Within r2SCAN on HSE06 geometries, the complex formed by an interstitial Cu atom and Al-site Zn in corundum (Al2O3) (charge +1, spin 1/2, about C1 symmetry, nucleus: O with 3 Al at 1.85 to 2.03 Å, 1 Cu at 1.96 Å and 1 Zn at 2.13 Å, 1.96 Å from the atom with the most spin) (remark: in a test radical the isotropic part was over 25% off the all-electron value) is found to have a ¹⁷O isotropic hyperfine coupling constant of -36.2 MHz and a ¹⁷O anisotropic HFCC A_aniso (A∥ = A_iso + 2A_aniso) of -16.4 MHz.
The complex formed by Zr-site Hf and O-site C in monoclinic ZrO2 [P21/c, #14] (charge +1, spin 1/2, on the O site with 3 Zr at a mean 2.09 Å, about C1 symmetry, nucleus: O with 3 Zr at 2.05 to 2.15 Å, 2.75 Å from the atom with the most spin) was studied in DD-PBE0 on HSE06 geometries, where its ¹⁷O isotropic hyperfine coupling constant equals -6.76 MHz, its ¹⁷O anisotropic HFCC A_aniso (A∥ = A_iso + 2A_aniso) equals -3.85 MHz and its Voronoi spin population of the atom equals 0.030 electrons.
Within PBEsol on HSE06 geometries, the complex formed by Hf-site La and O-site C in monoclinic HfO2 [P21/c, #14] (charge +2, spin 1/2, on the O site with 3 Hf at a mean 2.08 Å, about C1 symmetry, nucleus: O with 1 C at 1.42 Å and 3 Hf at 2.21 to 2.34 Å, 1.42 Å from the atom with the most spin) is found to have a ¹⁷O isotropic hyperfine coupling constant of -5.38 MHz, a ¹⁷O anisotropic HFCC A_aniso (A∥ = A_iso + 2A_aniso) of -13.6 MHz, a ¹⁷O CQ of -7.21 MHz and a Voronoi spin population of the atom of 0.088 electrons.
Within r2SCAN on HSE06 geometries, the complex formed by an interstitial H atom and Zr-site Y in HfZrO4 [Pc, #7] (polar orthorhombic phase, Hf and Zr in alternate (001) planes, charge -1, spin 1/2, about C1 symmetry, nucleus: O with 2 Hf at 2.13 to 2.28 Å and 2 Zr at 2.14 to 2.21 Å, 2.21 Å from the atom with the most spin) (remark: this charge is never the stable one; in a test radical the isotropic part was over 25% off the all-electron value) is found to have a ¹⁷O isotropic hyperfine coupling constant of -15.4 MHz and a ¹⁷O anisotropic HFCC A_aniso (A∥ = A_iso + 2A_aniso) of -6.13 MHz.
Si-site Cd in quartz (SiO2) [P3221, #154] (charge +1, spin 3/2, about C1 symmetry, nucleus: O with 1 Si at 1.67 Å and 1 Cd at 2.36 Å, 2.78 Å from the atom with the most spin, mean of 2 alike) was studied in r2SCAN on HSE06 geometries (remark: a lower, rearranged state exists; in a test radical the isotropic part was over 25% off the all-electron value), where its ¹⁷O isotropic hyperfine coupling constant equals -32.2 MHz and its ¹⁷O anisotropic HFCC A_aniso (A∥ = A_iso + 2A_aniso) equals -41.0 MHz.